DFT results

Compound & System & Method & Remark & Result \\
\hline
(101) face of α-cristobalite (SiO₂) bearing 4.9 silicon–hydrogen bonds per square nanometer & HfCl4 adsorbed, in-plane cell area 1.63 nm² & transition-state theory on r2SCAN+rVV10 & not checked against measurements & log10 of the first-order rate constant for molecular desorption in s⁻¹ at 150 °C 12.9 \\
SiCl₂N(CH₃)₂(a) → N(CH₃)₂(a) + SiCl₂(a) at the Si-terminated TaSi₂(101̄2) surface & - & harmonic transition-state theory on r2SCAN+rVV10//rev-vdW-DF2 & the same calculation in rev-vdW-DF2 missed its lab check on barriers; the barrier may be far too high, as the path may not begin at the reactant's lowest pose & log10(k_f/s⁻¹) at 200 °C 3.4; log10(k_f/s⁻¹) at 300 °C 5.1; log10(k_f/s⁻¹) at 400 °C 6.3; log10(k_rev/s⁻¹) at 300 °C, per site at unit coverages 7.3 \\
InGaZnO₄ quenched into the amorphous state at 270 K ps⁻¹ & O atom (bonded to 3 Ga; 2.98 Å from the defect) at an O vacancy holding one H (charge -1; as H on metal; the missing O was bonded to 1 In, 1 Ga and 2 Zn; nearest metals Ga at 1.9 Å, In at 2.2 Å, Zn at 2.2 Å, Zn at 2.7 Å and Zn at 3.6 Å) & r²SCAN & such values missed their lab check; a learned potential made the glass; it may ionize in a larger cell; metals trap two of the electrons, and in HSE06 such forms are almost never as stable as charge +1 & NQCC C_Q for ¹⁷O 4.98 MHz; quadrupolar asymmetry 0.36 \\
4H-SiC & V_C center, at the k site of the C sublattice, magnetization 1 μB (charge state +1) and 0 μB (charge state 0), metastable geometry in charge state 0 & HISS & this method missed its lab check & (0/+) donor level above the valence band 2.11 eV; (0/+) donor level below the conduction band 1.57 eV \\